When a Fe-on-Si substitution (Fe_Si) (site 2 of 3) in HP2-SiS2 (1/12 substitution) is calculated with LDA (remark: doubtful: it includes the strain energy of another functional's geometry), the substitution energy is 2.28 eV.
When a Fe-on-Cu substitution (Fe_Cu) in 3R-CuLaO2 (1/8 substitution) is calculated with optPBE-vdW, the substitution energy is 0.71 eV.
We ran r²SCAN on Ti substituting for V (site 2 of 2) in ZrV2 (P63/mmc) (1 in 24) and found that its substitution energy is 0.29 eV.
When an In-on-Hg substitution (In_Hg) in Ga2HgSe3Te (P1) (1/5 substitution) is calculated with HSE06 (remark: doubtful: it includes the strain energy of another functional's geometry), the substitution energy is 0.43 eV.
We ran MACE-MPA-0 (machine-learned potential) on a Cr-on-Mn substitution (Cr_Mn) (site 2 of 2) in MnSb2Te4 (P-1) (1/4 substitution) (remark: not the ground state) and found that its substitution energy is 0.13 eV.
We ran PET-OMat-S+D3(BJ) (machine-learned potential) on a Sn-on-Sb substitution (Sn_Sb) in SbSeCl (R-3m) (1/8 substitution) and found that its substitution energy is -0.22 eV.
We ran r²SCAN+D3(BJ) on a Sb-on-Se substitution (Sb_Se) (site 3 of 4) in MoWTi2Se8 (Imm2) (1/16 substitution) and found that its substitution energy is 2.16 eV.
We ran LDA on Cd substituting for Ag in NaAgIn2Te4 (I-4) (1 in 4) (remark: doubtful: it includes the strain energy of another functional's geometry) and found that its substitution energy is 0.11 eV.
We ran r²SCAN+SOC on K substituting for Ba in BaCaNi2Si2 (P4mm) (1 in 4) and found that its substitution energy is 1.18 eV.
We ran r²SCAN on a Co-on-Ir substitution (Co_Ir) in In9Ir2Ba (P6/mmm) (1/4 substitution) and found that its substitution energy is 1.09 eV.
When Hf substituting for Ca in Ca2In8Sn (Cmmm) (1 in 6) is calculated with optPBE-vdW (remark: doubtful: it includes the strain energy of another functional's geometry), the substitution energy is 1.56 eV.
We ran PBEsol on a Cu-on-Zn substitution (Cu_Zn) (site 1 of 2) in SnZn2SiAs4 (I-4) (1/8 substitution) (remark: doubtful) and found that its substitution energy is 0.76 eV.